Simulation summary

DFT (r2SCAN) run on amorphous InGaZnO4 of low density (4.75 g/cm³), In atom (neighbours O at 2.04, 2.05, 2.12, 2.22 and 2.30 Å; nearest metal Ga at 2.89 Å; 3.99 Å from the defect) at an O vacancy holding one H (charge 0; as H on metal; the missing O was bonded to 2 In and 1 Ga; nearest metals Ga at 1.8 Å, In at 2.0 Å, In at 3.0 Å, Zn at 3.1 Å and In at 3.8 Å) (remark: a learned potential made the glass; this form is never the stable one in HSE06) finished: s-projected atomic spin population (PAW sphere) = -0.001 electrons, n_p↑ − n_p↓ within the atomic PAW sphere = -0.001 electrons, net spin of d character in the atom's projector augmented-wave sphere = 0.000 electrons